DFT results

With GGA-PBEsol, we obtain for BAlPSb [P3m1] a DOS within ~0.2 eV of E_F of 0.347 states/eV per atom and an average v_F of 8.753 10⁵ m/s.